Simulation summary

ScHfZn2 in P4/mmm, no. 123 was studied in r2SCAN, where its main component V_zz of the EFG tensor at Sc equals 1.66 ×10²¹ V/m², its Sc-site field-gradient asymmetry parameter equals 0.00, its magnitude of C_Q(Sc) equals 8.82 MHz, its highest NQR transition frequency for Sc equals 1.89 MHz, its main component V_zz of the EFG tensor at Hf equals -9.66 ×10²¹ V/m² and its Hf-site field-gradient asymmetry parameter equals 0.00.